Simulation summary

Ta6NbMo5 (Cmmm, no. 65)
functional: r2SCAN meta-GGA
resistivity times mean free path along worst axis: 8.69 ×10⁻¹⁶ Ω m²